Compound; Space group; Theory; Remark; Result; observed
Ne; Pm3̄n, no. 223; HSE06+D3; doubtful: two programs disagree under rVV10; "ρ 1.744 g/cc; mean nearest-neighbour distance 2.757 Å; unit cell dimension a 5.356 Å; average first-shell bond length around the Ne site 3.086 Å"; Ne (solid, Fm-3m): density 1.44 g/cm³ (24.56 K, at the triple point)
CaPbTi2O6; P4mm; DFT (r2SCAN); -; "ρ 5.920 g/cc; unit cell dimension a 3.845 Å"; -
Au₂Al₂Se₃S; Pm, no. 6; HSE06+D3; -; "ρ 5.872 g/cc; mean nearest-neighbour distance 2.355 Å; unit cell dimension a 4.998 Å; b 6.164 Å; lattice constant c 6.582 Å; conventional unit-cell parameter β 91.49 °"; -
Ag3PdAuSn; P1; DFT (r2SCAN); -; "ρ 11.72 g/cc; mean nearest-neighbour distance 2.867 Å; unit cell dimension a 4.991 Å; b 5.029 Å; lattice constant c 5.579 Å; average distance d_avg from Ag to the 12 nearest atoms 2.921 Å"; -
Cu₆As₂O₆SeS; R3, no. 146; DFT (r2SCAN); -; "ρ 4.341 g/cc; mean nearest-neighbour distance 1.828 Å; unit cell dimension a 7.703 Å; lattice constant c 16.49 Å; average first-shell bond length around the Cu site 2.095 Å"; -
Cu3Zn2Sb; P-3m1; DFT (r2SCAN); -; "ρ 8.182 g/cc; mean nearest-neighbour distance 2.531 Å; unit cell dimension a 4.152 Å; lattice constant c 6.023 Å; average first-shell bond length around the Cu site 2.889 Å"; -
Sr2ZnBi2; Cmc21; hybrid DFT (HSE06); -; "ρ 6.398 g/cc; mean nearest-neighbour distance 3.063 Å; unit cell dimension a 4.781 Å; b 17.84 Å; lattice constant c 8.014 Å; average distance d_avg from Zn to the 4 nearest atoms 2.905 Å"; -
K₂PbCl₆; P3̄m1, no. 164; hybrid DFT (HSE06); -; "ρ 2.895 g/cc; mean nearest-neighbour distance 2.707 Å; unit cell dimension a 7.216 Å; lattice constant c 6.336 Å; mean distance between the potassium site and the 12 closest atoms 3.707 Å"; -
WPt₃In₂; P4/mmm, no. 123; DFT (r2SCAN); -; "ρ 16.46 g/cc; mean nearest-neighbour distance 2.823 Å; unit cell dimension a 2.912 Å; lattice constant c 11.88 Å; mean distance between the platinum site and the 12 closest atoms 2.876 Å"; -
CdMg2S2O; Cm; DFT (r2SCAN); -; "ρ 3.446 g/cc; mean nearest-neighbour distance 2.229 Å; unit cell dimension a 19.86 Å; b 3.766 Å; lattice constant c 6.577 Å; conventional unit-cell parameter β 109.1 °"; -
In₃AlP₃Sb; Pmm2, no. 25; DFT (r2SCAN); -; "ρ 4.593 g/cc; mean nearest-neighbour distance 2.501 Å; unit cell dimension a 4.231 Å; b 8.387 Å; lattice constant c 5.972 Å; mean distance between the phosphorus site and the 4 closest atoms 2.544 Å"; -
SnS₂; I4/mcm, no. 140; DFT (r2SCAN); -; "ρ 4.475 g/cc; mean nearest-neighbour distance 2.396 Å; unit cell dimension a 6.076 Å; lattice constant c 7.350 Å; mean distance between the tin site and the 8 closest atoms 3.037 Å"; SnS2 (α): density 4.5 g/cm³
Cu₂AuBiSe₄; I4̄2m, no. 121; DFT (r2SCAN); -; "ρ 7.117 g/cc; mean nearest-neighbour distance 2.466 Å; unit cell dimension a 5.789 Å; lattice constant c 11.82 Å; average distance d_avg from Cu to the 4 nearest atoms 2.398 Å; average distance d_avg from Au to the 4 nearest atoms 2.575 Å"; -
InGaAl₃Sb₅; Imm2, no. 44; DFT (r2SCAN); -; "ρ 4.761 g/cc; mean nearest-neighbour distance 2.692 Å; unit cell dimension a 4.422 Å; b 4.426 Å; lattice constant c 31.16 Å; mean distance between the antimony site and the 4 closest atoms 2.706 Å"; -
In2Ga3AlP2As4; P1; hybrid DFT (HSE06); -; "ρ 4.827 g/cc; mean nearest-neighbour distance 2.447 Å; unit cell dimension a 7.021 Å; b 7.026 Å; lattice constant c 7.780 Å; average distance d_avg from Ga to the 4 nearest atoms 2.439 Å"; -
Ca₂AuP; Fm3̄m, no. 225; DFT (r2SCAN); -; "ρ 5.639 g/cc; mean nearest-neighbour distance 3.089 Å; unit cell dimension a 7.133 Å; mean distance between the calcium site and the 8 closest atoms 3.089 Å"; -